Computed values

## orthorhombic ZnSiN2 [Pna21]
r2SCAN results
ε(0): 9.3

## InAuBa2O4 [P4/mmm, No. 123]
r2SCAN results
ε(0): 19.4

## CaAgVO4 [Pnma]
r2SCAN results
ε(0): 11.6

## C6H12FeN8O8 [P-1, No. 2]
r2SCAN and r2SCAN+rVV10 results
ε(0): 5.0

## MoCa2O4 [Pbca, No. 61]
r2SCAN+U and HSE06 results
ε(0): 15.4

## NASICON-type RbTi2P3O12
r2SCAN results
ε(0): 14.7

## MnCO3 [P2/c, No. 13]
r2SCAN+U and HSE06 results
ε(0): 8.7
observed: MnCO3 (rhodochrosite, R-3c): static permittivity 6.77 (natural mineral)

## LaGeSbO6 [P312, No. 149]
r2SCAN results
ε(0): 14.4

## Bi3Se5O14F [P21, No. 4]
r2SCAN results
ε(0): 15.2

## Ca4NF5 [Immm, No. 71]
r2SCAN results
ε(0): 9.6

## Mg2TeS [R3m]
r2SCAN and r2SCAN+rVV10 results
ε(0): 7.1

## InOBr [Pmmn, No. 59]
r2SCAN and r2SCAN+rVV10 results
ε(0): 7.7